## monoclinic VTa₅C₆ (C2/m, No. 12)
PET-MAD-S 1.6 (machine-learned potential) results
V/N: 10.8 Å3/atom

## monoclinic NbYO₄(010) surface (P2/c, No. 13), film thickness 10.8 Å
DFT-PBE results
remark: doubtful: it includes the strain energy of another functional's geometry
specific surface energy: 1.29 J m-2

## cubic In₄Sb₃P (P4̄3m, No. 215), zinc dopant on an indium site, 12.5% Zn doping
DFT-PBE results
unit cell dimension a: 6.396 Å
average bond length at the dopant site (4 nearest neighbors): 2.636 Å
relative change in mean atomic volume: -3.444 %

## orthorhombic W₂TaTi (Cmm2, No. 35)
PET-OMAD-S (machine-learned potential) results
V/N: 16.2 Å3/atom

## trigonal PtSnSSe₃ (P3m1, No. 156), chlorine dopant on a selenium site (site 1 of 3), 1 out of 12
rev-vdW-DF2 results
remark: doubtful
near-Fermi-level density of states (DOS, window half-width ≈ 0.4 eV): 0.229 states/eV per atom

## Ag5CuSn2 (Pm)
DFT (LDA) results
remark: doubtful: it includes the strain energy of another functional's geometry
heat of formation: 0.04 eV/atom

## monoclinic Al₄Ni₃(001) surface (C2/m, No. 12), film thickness 13.6 Å
DFT-PBEsol results
specific surface energy: 1.63 J m-2

## tetragonal Ir₂LaSi₂(100) surface (P4/nmm, No. 129), film thickness 8.4 Å
PET-OMat-S (machine-learned potential) results
specific surface energy: 1.42 J m-2

## TiFeS2 (P-3m1), (10-10) surface, 11.6 Å film
DFT-PBE results
net spin moment: 0.57 Bohr magnetons per atom

## orthorhombic InI(010) surface (Cmcm, No. 63), film thickness 6.2 Å
PBE+SOC results
specific surface energy: 0.05 J m-2

## orthorhombic VTa₂C₃ (Immm, No. 71)
PET-OMat-S (machine-learned potential) results
arithmetic mean of the Voigt and Reuss shear moduli: 174.7 GPa
Young's modulus (Voigt–Reuss–Hill average): 437.7 GPa
isotropic Poisson ratio (VRH): 0.253
aggregate compressional wave velocity V_P: 6.715 km s⁻¹
transverse elastic wave velocity in the polycrystal: 3.863 km s⁻¹
Debye temperature from elastic wave velocities: 581.2 K

## sinoite (Si₂N₂O), neutral silicon vacancy, 30-atom simulation cell
DFT-PBEsol results
calculated largest spacing between adjacent energy levels near the Fermi level: 4.239 eV
calculated energy gap between occupied and unoccupied states: 0.173 eV

## Ba2ZnBi2 (Ibam)
PET-OMAD-S (machine-learned potential) results
heat of formation: -0.76 eV/atom

## monoclinic In₃AlP₂As₂ (Pm, No. 6)
PET-OMat-S (machine-learned potential) results
heat of formation: -0.30 eV/atom

## triclinic Pt₂Pd₄La₉ (P1, No. 1)
DFT (r2SCAN) results
near-Fermi-level density of states (DOS, window half-width ≈ 0.4 eV): 0.960 states/eV per atom
ΔE_mix vs. R3̄ La₃Pt₂ and R3̄ La₃Pd₂: -2.273 meV per atom

## monoclinic In₇P₅As₂ (Cm, No. 8), neutral phosphorus on the arsenic site, 28-atom simulation cell
DFT-PBEsol results
calculated largest spacing between adjacent energy levels near the Fermi level: 0.237 eV
calculated energy gap between occupied and unoccupied states: 0.237 eV

## hexagonal AgCo (P6̄m2, No. 187)
DFT-PBE results
net spin moment: 0.89 Bohr magnetons per atom

## hexagonal In₂Sr(101̄1) surface (P6₃/mmc, No. 194), film thickness 7.6 Å
RPBE+D3 results
work function φ: 3.34 eV

## tetragonal MoGeSi(110) surface (I4mm, No. 107), film thickness 9.3 Å
DFT (LDA) results
work function φ: 4.53 eV

## In₄TeSeS₂, ultrathin sheet
HSE06@PBE results
remark: doubtful
ionization potential: 6.38 eV

## tetragonal InHF₂ (P4/mmm, No. 123), oxygen dopant on a fluorine site, 12.5% O doping
DFT-PBE results
total spin magnetic moment of the cell: 1 μ_B

## InBNP (P3m1), (11-20) surface, 10.1 Å film
HSE03 results
conduction band minimum below the vacuum level: 4.06 eV

## Ti₂CSn MAX phase (P6₃/mmc, No. 194), vanadium dopant on a titanium site, +1.6% biaxial strain in the (0001) plane (indexed on the ordered cell), 1 in 16
DFT-PBEsol results
unit cell dimension a: 3.190 Å
lattice parameter c: 13.46 Å
average bond length at the dopant site (3 nearest neighbors): 2.077 Å
relative change in mean atomic volume: -0.424 %

## rhombohedral CrAgS₂(112̄0) surface (R3m, No. 160), film thickness 3.5 Å
DFT (r2SCAN) results
net spin moment: 0.75 Bohr magnetons per atom

## tetragonal ZnMgO₂ (P4̄m2, No. 115)
MACE-MPA-0 (machine-learned potential) results
V/N: 12.3 Å3/atom

## trigonal MoWS₂Te₂ (P3m1, No. 156), niobium dopant on a tungsten site, 1 out of 4
DFT (LDA) results
remark: doubtful: it includes the strain energy of another functional's geometry
substitutional energy: -1.38 eV

## HfTiCSi (Pmc21)
DFT-PBE results
V/N: 13.3 Å3/atom

## Sc3AlN4 (R-3m), (11-20) surface, 7.8 Å film
SCAN results
remark: doubtful: it includes the strain energy of another functional's geometry
specific surface energy: 2.96 J m-2

## Fe2Co5 (C2/m), (100) surface, 12.2 Å film
DFT-PBEsol results
near-Fermi-level density of states (DOS, window half-width ≈ 0.2 eV): 0.917 states/eV per atom
spin polarization near the Fermi level: -61.98 %
largest local spin magnetic moment μ_spin: 2.790 μ_B

## trigonal SbTe(101̄0) surface (P3̄m1, No. 164), film thickness 5.0 Å
DFT-PBEsol results
ionization potential: 4.60 eV

## cubic Al₃Cu(111) surface (Pm3̄m, No. 221), film thickness 6.7 Å
DFT-PBEsol results
work function φ: 4.18 eV

## trigonal Ge₂Si (P3m1, No. 156), arsenic dopant on a silicon site (site 3 of 4), 1 out of 12
DFT-PBEsol results
unit cell dimension a: 3.978 Å
lattice parameter c: 19.39 Å
average bond length at the dopant site (4 nearest neighbors): 2.508 Å
relative change in mean atomic volume: 1.022 %